DFT results

We ran DFT-r2SCAN on LaNiGaGe2 in Imm2 and found that its net magnetic moment μ is 0.0 μB/atom.